First-principles data

formula; symmetry; theory; remark; harmonic average of the effective mass of holes over crystal directions [m₀]
Ge5S4Se4Sn3; No. 6; GLLB-SC; doubtful: differences from other cells or methods may come from unequal k-meshes, smearings or other settings; 0.655
AlO4ScZn; No. 160; r²SCAN; doubtful; 1.778
KNaAg2Se2; Cm; PBE; -; 0.687
As3Ga2In3P2; No. 160; r²SCAN; doubtful: the gap is so narrow that the bands may be inverted; 0.087